{"formula": "antipolar o-HfO2 (Pbca) with Ce substituted at 12.5% of the cation sites", "case": "stress-free, one quasi-random Hf28Ce4O64 cell", "xc": "GGA-PBEsol", "shortest edge of the pseudocubic cell [Å]": 5.052, "middle edge of the pseudocubic cell [Å]": 5.101, "longest edge of the pseudocubic cell [Å]": 5.254}
{"formula": "tetragonal P42/nmc Hf0.5Zr0.5O2 with Ho substituting 6.25% of the cation sites and charge-compensating vacancies on 1.56% of the O sites", "case": "stress-free, one quasi-random Hf15Zr15Ho2O63 cell", "xc": "HSE", "remark": "not checked against measurements", "shortest edge of the pseudocubic cell [Å]": 5.084, "middle edge of the pseudocubic cell [Å]": 5.092, "longest edge of the pseudocubic cell [Å]": 5.174}
{"formula": "tetragonal P42/nmc Hf0.5Zr0.5O2 with Ti substituting 6.25% of the cations", "case": "clamped to the polar phase's (001) plane at -2% biaxial strain, in its own lowest orientation, one quasi-random Hf15Zr15Ti2O64 cell", "xc": "LDA", "remark": "not checked against measurements", "shortest edge of the pseudocubic cell [Å]": 4.876, "middle edge of the pseudocubic cell [Å]": 5.054, "longest edge of the pseudocubic cell [Å]": 5.082}
{"formula": "tetragonal (P42/nmc) Hf0.5Zr0.5O2 with Te on 12.5% of the cation sites", "case": "stress-free, one quasi-random Hf14Zr14Te4O64 cell", "xc": "HSE", "remark": "not checked against measurements; the tetragonal cell is distorted, and is tetragonal only on average", "shortest edge of the pseudocubic cell [Å]": 5.111, "middle edge of the pseudocubic cell [Å]": 5.156, "longest edge of the pseudocubic cell [Å]": 5.342}